dititanium nitride (110) [P42/mnm] grown on copper(110) [Fm-3m], coincidence cell 3 / r²SCAN+rVV10 / work of separation: 4.31 J/m² / shortest distance across: 2.39 Å / contact potential: -1.30 eV
Fm-3m HoAs(100) on I4/mmm Ba2ZnN2(001), fit 2 / r²SCAN+rVV10 / shortest distance across: 3.44 Å / interface dipole: 2.37 eV
palladium ditelluride contact to monolayer zirconium triselenide / r²SCAN+rVV10 / unrelaxed work of separation: 0.289 J/m² / spacing: 3.46 Å / work function of the contact: 4.80 eV / change of vacuum level on adding the sheet: 0.143 eV
Ia-3 Sc2O3(100) on P42/mcm AgTaF6(001) / r²SCAN+rVV10 / work of separation: 1.75 J/m² / shortest distance across: 1.87 Å / interface dipole: -1.17 eV